PET-OMat-S+D3(BJ) (machine-learned potential) gives tetragonal Sc2YAlN4 (P4/mmm, no. 123) a lowest zone-center optical phonon frequency (negative if imaginary) of -198.6 1/cm.
r2SCAN+D3(BJ)-ATM predicts that cubic perovskite KNbO3 has a theoretical band gap E_g of 2.0 eV.